[r²SCAN] MnCo₃ (#71): second-order elastic constant C44 = 64.1 GPa, second-order elastic constant C55 = 150 GPa, second-order elastic constant C66 = 144 GPa
[r²SCAN] CaRhSn₂ (#63): reflectance at 450 nm = 43 %, reflectance at 550 nm = 44 %, reflectance at 633 nm = 45 %, reflectance at 650 nm = 45 %
[r2SCAN shifted to the HSE06 gap] Ac(CN₂)F (#63): index of refraction for a-polarized light (589 nm) = 1.79, refractive index along the b axis at 589 nm = 2.22, nc(589 nm) = 1.88
[r²SCAN] La₂Cu₅Al₅ (#47): reflectance at 450 nm = 59 %, reflectance at 550 nm = 59 %, reflectance at 633 nm = 58 %, reflectance at 650 nm = 58 %